DFT results

HSE06 run on K₃PO₃S (space group R3c) finished: calculated minimum direct band gap = 5.09 eV, calculated E_gap with SO coupling = 5.07 eV
HSE06 run on Ba₄Ga(CN₂)N₃ (space group P2₁/c) finished: calculated minimum direct band gap = 2.56 eV, calculated E_gap with SO coupling = 2.52 eV